Simulation summary

Formula & Symmetry & Theory & Magnetocrystalline anisotropy K [MJ/m³] & E$_{MCA}$ [meV per magnetic atom] \\
\hline
Ru$_2$Mn & Cmcm, #63 & r2SCAN + spin-orbit coupling & 0.49 & 0.12 \\